{"formula": "intermetallic Pt2Ga", "sg": "P6_3/mmc", "xc": "r2SCAN", "5d-projected electron count per Pt site in the occupied bands": 9.0, "E_F-referenced center of mass of the occupied Pt 5d partial DOS [eV]": -3.35, "4s-projected electron count per Ga site in the occupied bands": 1.2, "E_F-referenced center of mass of the occupied Ga 4s partial DOS [eV]": -7.58, "4p-projected electron count per Ga site in the occupied bands": 2.2, "E_F-referenced center of mass of the occupied Ga 4p partial DOS [eV]": -4.65}